DFT results

Compound, System, Functional, Remark, Wave number (harmonic) [cm⁻¹]
α-cristobalite SiO2(101) with 4.9 single silanols per nm², "band of the Si-O stretch of O bonded to Mg and Si (one mode per cell) at the reacting site after the step Mg-O-H* + HfCl4 → Mg-O-HfCl3* + HCl (earlier: MgCp2 binds at O-H and loses Cp as CpH, then H2O replaces the grafted group's Cp with OH, releasing CpH), 1.6 nm² cell", DFT (PBEsol), such values missed their lab check in r2SCAN+rVV10; the product may have lower forms, 1088